DFT results

Q: What does DFT-PBEsol give for Nb1 Ru8 (I4/mmm)?
A: The average volume per atom is 13.8 Å^3/atom.

Task: estimate the r²SCAN+SOC result for Sc3RuGa2Zn3 (P-62m).
Answer: average volume per atom 17.3 Å^3/atom

Q: What does DFT-PBEsol give for Hg1 Mg2 S2 Te1 (Cm)?
A: The average volume per atom is 26.5 Å^3/atom.

Q: What does DFT-PBEsol give for Co2 W1 Y2 (Immm)?
A: The average volume per atom is 18.1 Å^3/atom.